Simulation summary

r²SCAN+rVV10 predicts that the (210) surface of InTe [Pm-3m] (remark: perhaps lowered by a distortion) has a surface energy of 0.14 J/m2.
r²SCAN+rVV10 predicts that the (001) surface plane of Cs3KNa2Y2(O2)F10 [C2/c, no. 15] has a surface energy of 0.47 J/m2.
r2SCAN meta-GGA predicts that the (001) surface plane of Sr2MgTeO6 [C2/m, no. 12] has a surface energy of 1.41 J/m2.
r2SCAN meta-GGA predicts that the (100) surface plane of intermetallic GdMnNiCu3 [Amm2, no. 38] has a surface energy of 1.65 J/m2.